DFT results

LaSH in P4/nmm, (100) slab, 12.2 Å thin film
functional: HSE06@PBE
electron affinity (EA): 2.56 eV

Al4N3F3 in C2
functional: PBE0@PBE
computed direct band gap: 5.372 eV

ordered Zr0.5Ti0.5S in P4mm, (110) slab, 7.4 Å thin film
functional: RPBE
average DOS within approximately ±0.2 eV of the Fermi level: 0.743 states/eV per atom

ordered InP0.5As0.5 in R3m, point defect Sn_As, 1/7 substitution
functional: DFT-PBE
a-axis lattice constant: 4.300 Å
unit cell dimension c: 21.35 Å
average distance from the dopant site to its 4 nearest neighbors: 2.781 Å
ΔV_atom/V_atom: 1.720 %

Al3As2P in Cmc21
functional: DFT-PBE
low-frequency dielectric constant: 11.2

MAX-phase AlTi2N, (11-20) slab, 7.4 Å thin film
functional: MACE-MPA-0 (machine-learned potential)
surface energy per unit area: 2.18 J m-2

Si3CSn2 in Imm2, (010) slab, 5.9 Å thin film
functional: DFT-PBEsol
E_vac − EF: 4.68 eV

Pt3SnS2Se6, 2D sheet
functional: DFT (LDA)
formation energy from the elements: -0.32 eV atom⁻¹